First-principles data

formula; space group; system; method; remark; k_L (T = 300 K, boundary scattering length 20 nm) [W m-1 K-1]; k_L (T = 300 K, boundary scattering length 100 nm) [W m-1 K-1]; k_L (T = 300 K, boundary scattering length 1000 nm) [W m-1 K-1]
4H-silicon carbide; #186; Y(C), 4H structure, Y displaced from the quasi-cubic C site on relaxation, defect charge +2, 1 unpaired spin, no electron-phonon scattering, defect density 1e20 cm^-3, orientationally averaged; r2SCAN + T-matrix and Boltzmann transport; "this method missed its lab check on dopants that give free carriers; the defect's scattering is probably a little low; leaves out scattering by the defect's spin or reorientation"; 19.8; 34.7; 50.8